r²SCAN predicts that an O atom (bonded to 4 In; 3.04 Å from the defect) at an O vacancy (charge 0; the missing O was bonded to 3 In; nearest metals In at 1.8 Å, In at 1.9 Å, In at 2.2 Å, Zn at 3.4 Å and Zn at 3.5 Å) in amorphous ternary oxide containing indium and zinc in a mole ratio of 5 to 1 (remark: not checked against measurements; a learned potential made the glass; it may ionize in a larger cell; includes a lasting rearrangement of the glass; with the core hole its sign may differ) has an initial-state O 1s binding-energy shift (relative to its element's mean in the defect-free film) of 0.12 eV and an initial-state O 1s binding-energy shift (relative to the same atom without the defect) of 0.10 eV.
r²SCAN predicts that an O atom (bonded to 1 In and 2 Ga; to 2 In and 2 Ga without the defect; 2.55 Å from the defect) at an O vacancy holding one H (charge +1; as H on metal; the missing O was bonded to 3 In and 1 Ga; nearest metals In at 2.0 Å, In at 2.1 Å, Ga at 2.4 Å, In at 2.6 Å and In at 3.8 Å) in amorphous ternary oxide containing indium and gallium in a mole ratio of 1 to 1 (remark: not checked against measurements; a learned potential made the glass; without the cell's charged background, about 0.2 eV higher per unit of positive charge; with the core hole its sign may differ) has an initial-state O 1s binding-energy shift (relative to its element's mean in the defect-free film) of 0.66 eV and an initial-state O 1s binding-energy shift (relative to the same atom without the defect) of 0.35 eV.
r²SCAN gives an O atom (bonded to 1 Ga and 2 Zn; 2.73 Å from the defect) at an O vacancy holding one H (charge -1; as H on metal; the missing O was bonded to 2 Ga and 1 Zn; nearest metals Ga at 1.8 Å, Ga at 1.9 Å, Ga at 3.1 Å, Ga at 3.1 Å and Zn at 3.3 Å) in amorphous ternary oxide containing gallium and zinc in a mole ratio of 2 to 1 (remark: not checked against measurements; a learned potential made the glass; metals trap two of the electrons; without the cell's charged background, about 0.2 eV higher per unit of positive charge; with the core hole its sign may differ) an initial-state O 1s binding-energy shift (relative to its element's mean in the defect-free film) of -0.76 eV and an initial-state O 1s binding-energy shift (relative to the same atom without the defect) of 0.03 eV.
r²SCAN gives an O atom (bonded to 1 In and 3 Ga; 2.86 Å from the defect) at an O vacancy holding two H (charge 0; as two H on metals; the missing O was bonded to 1 In, 2 Ga and 1 Zn; nearest metals Ga at 2.0 Å, Ga at 2.2 Å, In at 2.3 Å, Zn at 2.8 Å and Ga at 3.4 Å) in amorphous oxide with a metal composition of In:Ga:Zn = 2:3:1 (remark: not checked against measurements; a learned potential made the glass; with the core hole its sign may differ) an initial-state O 1s binding-energy shift (relative to its element's mean in the defect-free film) of 0.14 eV and an initial-state O 1s binding-energy shift (relative to the same atom without the defect) of -0.17 eV.
r²SCAN gives an O atom (bonded to 3 Ga; to 2 Ga without the defect; 3.34 Å from the defect) at an O vacancy (charge +2; the missing O was bonded to 3 Ga; nearest metals Ga at 2.0 Å, Ga at 2.2 Å, Ga at 2.6 Å, Ga at 3.1 Å and Ga at 3.4 Å) in Ga2O3 in the amorphous phase (remark: not checked against measurements; a learned potential made the glass; without the cell's charged background, about 0.2 eV higher per unit of positive charge; with the core hole its sign may differ) an initial-state O 1s binding-energy shift (relative to its element's mean in the defect-free film) of -0.10 eV and an initial-state O 1s binding-energy shift (relative to the same atom without the defect) of 0.65 eV.
r²SCAN predicts that an O atom (bonded to 3 In and 1 Ga; 2.98 Å from the defect) at an O vacancy holding one H (charge -1; as H on metal; the missing O was bonded to 2 In and 1 Ga; nearest metals In at 1.9 Å, In at 2.1 Å, Ga at 2.4 Å, Ga at 3.3 Å and Ga at 3.4 Å) in amorphous oxide with a metal composition of In:Ga:Zn = 3:2:1 (remark: not checked against measurements; a learned potential made the glass; it may ionize in a larger cell; metals trap two of the electrons, and in HSE06 such forms are almost never as stable as charge +1; without the cell's charged background, about 0.2 eV higher per unit of positive charge; with the core hole its sign may differ) has an initial-state O 1s binding-energy shift (relative to its element's mean in the defect-free film) of 0.04 eV and an initial-state O 1s binding-energy shift (relative to the same atom without the defect) of 0.02 eV.
r²SCAN predicts that an O atom (bonded to 2 In and 1 Ga; 1.89 Å from the defect) at interstitial H (charge -1; as a hydroxyl; nearest metals Zn at 2.4 Å, In at 2.6 Å, Ga at 2.6 Å, In at 2.7 Å and In at 2.9 Å) in amorphous oxide with a metal composition of In:Ga:Zn = 3:1:1 (remark: not checked against measurements; a learned potential made the glass; metals trap two of the electrons, and in HSE06 such forms are almost never as stable as charge +1; includes a lasting rearrangement of the glass; without the cell's charged background, about 0.2 eV higher per unit of positive charge; with the core hole its sign may differ) has an initial-state O 1s binding-energy shift (relative to its element's mean in the defect-free film) of 0.24 eV and an initial-state O 1s binding-energy shift (relative to the same atom without the defect) of 0.36 eV.
r²SCAN predicts that an O atom (bonded to 1 In, 1 Ga and 2 Zn; 2.81 Å from the defect) at an O vacancy (charge 0; the missing O was bonded to 2 In and 1 Zn; nearest metals Zn at 1.3 Å, In at 2.1 Å, In at 2.2 Å, Ga at 2.9 Å and Ga at 3.0 Å) in amorphous oxide with a metal composition of In:Ga:Zn = 2:1:3 (remark: not checked against measurements; a learned potential made the glass; with the core hole its sign may differ) has an initial-state O 1s binding-energy shift (relative to its element's mean in the defect-free film) of 0.83 eV and an initial-state O 1s binding-energy shift (relative to the same atom without the defect) of -0.01 eV.
r²SCAN gives an O atom (bonded to 3 In; 3.49 Å from the defect) at an O vacancy (charge 0; the missing O was bonded to 4 In; nearest metals In at 1.5 Å, In at 1.9 Å, In at 2.4 Å, In at 2.6 Å and In at 3.7 Å) in amorphous oxide with a metal composition of In:Ga:Zn = 10:1:1 (remark: not checked against measurements; a learned potential made the glass; includes a lasting rearrangement of the glass; with the core hole its sign may differ) an initial-state O 1s binding-energy shift (relative to its element's mean in the defect-free film) of 0.14 eV and an initial-state O 1s binding-energy shift (relative to the same atom without the defect) of -0.02 eV.
r²SCAN gives an O atom (bonded to 1 In and 3 Zn; 3.66 Å from the defect) at interstitial H (charge -1; as a hydroxyl; nearest metals Zn at 2.6 Å, In at 2.7 Å, Ga at 2.8 Å, Zn at 2.8 Å and In at 2.8 Å) in amorphous oxide with a metal composition of In:Ga:Zn = 5:1:6 (remark: not checked against measurements; a learned potential made the glass; it may ionize in a larger cell; metals trap two of the electrons, and in HSE06 such forms are almost never as stable as charge +1; without the cell's charged background, about 0.2 eV higher per unit of positive charge; with the core hole its sign may differ) an initial-state O 1s binding-energy shift (relative to its element's mean in the defect-free film) of -0.17 eV and an initial-state O 1s binding-energy shift (relative to the same atom without the defect) of 0.06 eV.
r²SCAN predicts that an O atom (bonded to 1 In, 1 Ga and 1 Zn; 3.11 Å from the defect) at an O vacancy (charge 0; the missing O was bonded to 1 In, 1 Ga and 2 Zn; nearest metals In at 1.5 Å, Zn at 1.8 Å, Ga at 2.0 Å, Zn at 2.5 Å and Ga at 3.6 Å) in amorphous oxide with a metal composition of In:Ga:Zn = 1:3:2 (remark: not checked against measurements; a learned potential made the glass; with the core hole its sign may differ) has an initial-state O 1s binding-energy shift (relative to its element's mean in the defect-free film) of -0.67 eV and an initial-state O 1s binding-energy shift (relative to the same atom without the defect) of 0.04 eV.
r²SCAN gives an O atom (bonded to 1 In and 3 Ga; 3.86 Å from the defect) at interstitial H (charge +1; as a hydroxyl; nearest metals Ga at 2.2 Å, Ga at 2.4 Å, Ga at 2.7 Å, Ga at 2.7 Å and Ga at 2.8 Å) in amorphous ternary oxide containing indium and gallium in a mole ratio of 1 to 2 (remark: not checked against measurements; a learned potential made the glass; includes a lasting rearrangement of the glass; without the cell's charged background, about 0.2 eV higher per unit of positive charge; with the core hole its sign may differ) an initial-state O 1s binding-energy shift (relative to its element's mean in the defect-free film) of 0.33 eV and an initial-state O 1s binding-energy shift (relative to the same atom without the defect) of 0.16 eV.